According to r2SCAN, the (110) surface of AlBN2 (I-42d) has a surface energy σ of 2.13 J m-2.
At the r²SCAN+U level, Ni2(AsO4)F (Pnnm) shows a density ρ of 4.47 g cm⁻³.